Computed values

crystal & symmetry & functional & result \\
\hline
HgB$_4$O$_7$ & No. 31 & the study of doping limits (r2SCAN, against HSE06's band edges) & p-type Fermi-level pinning energy above the valence-band maximum 1.34 eV; n-type dopability limit below the conduction-band minimum (CBM) 0.43 eV \\
GaAlTe$_2$ & No. 187 & the study of doping limits (r2SCAN+rVV10, against HSE06's band edges) & p-type Fermi-level pinning energy above the valence-band maximum -0.83 eV; n-type dopability limit below the conduction-band minimum (CBM) -0.31 eV \\
Rb$_2$MgZn$_2$Sn$_2$S$_8$ & No. 5 & the study of doping limits (r2SCAN, against HSE06's band edges) & p-type Fermi-level pinning energy above the valence-band maximum 0.90 eV; n-type dopability limit below the conduction-band minimum (CBM) 1.04 eV; min(n-type doping limit below CBM, p-type doping limit above VBM) 0.90 eV \\
InRhS$_3$ & No. 160 & the study of doping limits (r2SCAN+rVV10, against HSE06's band edges) & p-type Fermi-level pinning energy above the valence-band maximum -0.08 eV; n-type dopability limit below the conduction-band minimum (CBM) 0.45 eV \\
Li2MgSiTe2Se2 & P1 & the study of doping limits (r2SCAN+rVV10, against HSE06's band edges) & p-type Fermi-level pinning energy above the valence-band maximum 0.74 eV; n-type dopability limit below the conduction-band minimum (CBM) 1.50 eV; min(n-type doping limit below CBM, p-type doping limit above VBM) 0.74 eV \\
Li$_2$MgAl$_4$Te$_8$ & No. 81 & the study of doping limits (r2SCAN+rVV10, against HSE06's band edges) & p-type Fermi-level pinning energy above the valence-band maximum 0.90 eV; n-type dopability limit below the conduction-band minimum (CBM) 1.34 eV; min(n-type doping limit below CBM, p-type doping limit above VBM) 0.90 eV \\
CsIr(SO$_4$)$_2$ & No. 12 & the study of doping limits (r2SCAN, against HSE06's band edges) & p-type Fermi-level pinning energy above the valence-band maximum -1.70 eV \\
PbGe$_2$O$_6$ & No. 162 & the study of doping limits (r2SCAN, against HSE06's band edges) & p-type Fermi-level pinning energy above the valence-band maximum 0.98 eV; n-type dopability limit below the conduction-band minimum (CBM) -2.16 eV \\
Mg$_3$HgAl$_4$Se$_{10}$ & No. 5 & the study of doping limits (r2SCAN, against HSE06's band edges) & p-type Fermi-level pinning energy above the valence-band maximum 0.97 eV; n-type dopability limit below the conduction-band minimum (CBM) 0.94 eV; min(n-type doping limit below CBM, p-type doping limit above VBM) 0.94 eV \\
ZnSn(BO$_3$)$_2$ & No. 148 & the study of doping limits (r2SCAN, against HSE06's band edges) & p-type Fermi-level pinning energy above the valence-band maximum 1.93 eV; n-type dopability limit below the conduction-band minimum (CBM) 0.67 eV \\
Cu$_3$Zn$_2$SbO$_6$ & No. 12 & the study of doping limits (r2SCAN, against HSE06's band edges) & p-type Fermi-level pinning energy above the valence-band maximum -0.24 eV; n-type dopability limit below the conduction-band minimum (CBM) -0.02 eV \\
Ga$_3$AsS$_3$ & No. 31 & the study of doping limits (r2SCAN+rVV10, against HSE06's band edges) & p-type Fermi-level pinning energy above the valence-band maximum 1.17 eV; n-type dopability limit below the conduction-band minimum (CBM) 0.49 eV; min(n-type doping limit below CBM, p-type doping limit above VBM) 0.49 eV \\
Rb$_2$BiNbO$_6$ & No. 99 & the study of doping limits (r2SCAN, against HSE06's band edges) & p-type Fermi-level pinning energy above the valence-band maximum 1.67 eV; n-type dopability limit below the conduction-band minimum (CBM) -1.86 eV \\
SrGaSbO & No. 160 & the study of doping limits (r2SCAN+rVV10, against HSE06's band edges) & p-type Fermi-level pinning energy above the valence-band maximum -0.99 eV; n-type dopability limit below the conduction-band minimum (CBM) 0.05 eV \\
Al2SeS & R3m & the study of doping limits (r2SCAN+rVV10, against HSE06's band edges) & p-type Fermi-level pinning energy above the valence-band maximum -0.16 eV; n-type dopability limit below the conduction-band minimum (CBM) -0.74 eV; larger of the n-type and p-type doping limits -0.16 eV \\
Mg4AlSbTe4 & I-4 & the study of doping limits (r2SCAN+rVV10, against HSE06's band edges) & p-type Fermi-level pinning energy above the valence-band maximum 1.26 eV; n-type dopability limit below the conduction-band minimum (CBM) 1.04 eV; min(n-type doping limit below CBM, p-type doping limit above VBM) 1.04 eV \\